Calculated properties

[DFT (r2SCAN)] AlIn3K4P4 (space group Pm): density = 3.19 g/cm³, energy above competing phases = 36 meV/atom, cohesive energy = 2.86 eV/atom
[DFT (r2SCAN)] As2Ge4Ni (space group Pnma), (210) surface, no spin: work function = 4.7 eV
[r²SCAN+U] ZnNi(BO3)2 (space group R-3): density = 4.71 g/cm³, energy above competing phases = 123 meV/atom
[r²SCAN+rVV10] AgInK2P2 (space group Ibam): bulk modulus = 36 GPa
[r²SCAN, with independent particles] Er7Ir2Se2 (space group Imm2): film's extinction coefficient k at 365 nm = 1.84, film's refractive index n at 365 nm = 2.70
[r²SCAN+U] CuBeCoO3 (space group R3m): net moment = 0.0 μB per atom
[r²SCAN+rVV10] BrCl5Rb2 (space group R-3m), (11-26) surface: surface energy = 0.2 J/m²
[phonons at Γ and the response to a field (r²SCAN)] LiMoO2 (space group P-1): static permittivity, as AMSET was given it = 19.9, polar phonon's effective energy = 62 meV
[optB86b-vdW] α-lead(II) oxide: net moment = 0.0 μB per atom
[hybrid DFT (HSE06)] AlO4W (space group C2/m), temperature: 300: lattice thermal conductivity along c at 300 K by the Boltzmann equation in HSE06 = 26.54 W/(m K)
[Boltzmann equation in r²SCAN, with H's mass set to 4] rubidium hydride (RbH) (space group P6_3/mmc), temperature: 300, mass of: H, mass: 4.0: share of the lattice thermal conductivity that is tunnelling between modes at 300 K by the Boltzmann equation in r2SCAN, with one element's mass changed = 4.14 %, share of the heat-carrying phonons' scattering that is by four-phonon collisions at 300 K by the Boltzmann equation in r2SCAN, with one element's mass changed = 21.0 %, free path beyond which half of the heat is carried at 300 K by the Boltzmann equation in r2SCAN, with one element's mass changed = 13.2 nm, lattice thermal conductivity along a at 300 K by the Boltzmann equation in r2SCAN, with one element's mass changed = 2.47 W/(m K), lattice thermal conductivity along b at 300 K by the Boltzmann equation in r2SCAN, with one element's mass changed = 2.47 W/(m K), lattice thermal conductivity along c at 300 K by the Boltzmann equation in r2SCAN, with one element's mass changed = 2.71 W/(m K)
[r²SCAN+U] O6Pb2Ti (space group P4_2/mnm): shear modulus = 71 GPa, Young's modulus = 188 GPa
[DFT (r2SCAN)] Ba3KNb2O12Zr2 (space group P-4m2): density = 5.96 g/cm³, energy above competing phases = 9 meV/atom, cohesive energy = 6.54 eV/atom, states at Fermi level = 0.20 per eV per atom
[G0W0@r²SCAN] D03 Fe3Ni, start: r²SCAN: lifetime of electrons at 2 eV by G0W0 = 3.6 fs, inelastic mean free path of electrons at 2 eV by G0W0 = 0.9 nm, lifetime of holes at 2 eV by G0W0 = 8.8 fs, inelastic mean free path of holes at 2 eV by G0W0 = 1.6 nm, inelastic mean free path of electrons at 5 eV by G0W0 = 1.0 nm, ratio of majority to minority electrons' paths at 2 eV by G0W0 = 45.8
[hybrid DFT (HSE06)] BeB2 (space group F-43m): computed band gap = 1.5 eV
[Boltzmann equation in r²SCAN] reidite (zirconium silicate) (space group I4_1/a), temperature: 300: mean lattice thermal conductivity in r2SCAN at 300 K = 16.4 W/(m K), lattice thermal conductivity in its worst direction at 300 K by the Boltzmann equation in r2SCAN = 12.33 W/(m K), ratio of the best direction's lattice thermal conductivity to the worst's at 300 K by the Boltzmann equation in r2SCAN = 1.50, mean width of the phonons, as a share of their frequency, at 300 K by the Boltzmann equation in r2SCAN = 0.83 %, share of the lattice thermal conductivity that is tunnelling between modes at 300 K by the Boltzmann equation in r2SCAN = 1.99 % [experiment: ZrSiO4 (phase not stated): thermal conductivity = 5.81 W/(m K) (ceramic)]
[r²SCAN+U] La3Mo4O12 (space group P1): bulk modulus = 171 GPa
[DFT (r2SCAN)] Ba2MoO5 (space group Pna2_1), (110) surface: surface energy = 0.5 J/m²
[DFT (r2SCAN)] Be2N3P (space group Cmc2_1): computed least direct gap = 5.71 eV
[DFT (r2SCAN)] RbGaS2 (space group C2/c): energy of formation = -1.2 eV per atom
[r²SCAN+U] O4VW (space group Cmmm): largest atomic moment = 1.55 μB, magnetisation = 0.53 T, lead of parallel spins over the best other order = 10 meV per magnetic atom
[DFT (r2SCAN)] Ba2Cu2Rb3 (space group P-6m2): shear modulus = 2 GPa, Young's modulus = 6 GPa
[DFT (r2SCAN)] platinum diselenide (PtSe2) (space group Fd-3m), temperature: 300: lattice thermal conductivity in its best direction at 300 K by the Boltzmann equation in r2SCAN = 24.51 W/(m K), mean lattice thermal conductivity with one isotope of each element at 300 K by the Boltzmann equation in r2SCAN = 25.53 W/(m K), share of the heat-carrying phonons' scattering that is by four-phonon collisions at 300 K by the Boltzmann equation in r2SCAN = 5.6 %, free path beyond which half of the heat is carried at 300 K by the Boltzmann equation in r2SCAN = 375.8 nm, lattice thermal conductivity along a at 300 K by the Boltzmann equation in r2SCAN = 24.51 W/(m K), lattice thermal conductivity along b at 300 K by the Boltzmann equation in r2SCAN = 24.51 W/(m K) [experiment: PtSe2 (P-3m1): thermal conductivity = 40.42 W/(m K) (in the basal plane, 59 nm thick flake, from Eg mode, optothermal Raman)]
[DFT (r2SCAN)] TiNb4MoSn2 (space group R3m): net moment = 0.1 μB per atom
[DFT (r2SCAN)] As2Br2In2Zn (space group Pmn2_1): volume = 31 Å³ per atom
[r²SCAN+D4] hexagonal close-packed zirconium, (10-10) surface: surface energy = 1.9 J/m² [experiment: Zr (α (hcp), P63/mmc): mean surface energy = 1.9 J/m²]
[r²SCAN+rVV10] thorium disulfide (ThS2) (space group P4/nmm), (211) surface: surface energy = 0.6 J/m²
[DFT (r2SCAN)] AsO5Ta (space group Pnma), (100) surface: surface energy = 0.8 J/m²
[DFT (r2SCAN)] cubic double perovskite AlO6SbSr2, (311) surface: surface energy = 1.5 J/m²
[HSE06+D3] dinitrogen trioxide (N2O3) (space group P2_12_12_1): net moment = 0.0 μB per atom
[r²SCAN+rVV10] Ba3Cu3Ge20 (space group Pm-3n): volume = 23 Å³ per atom
[DFT (r2SCAN)] AlBe2CuSe4 (space group I-4), (101) surface: surface energy = 0.8 J/m²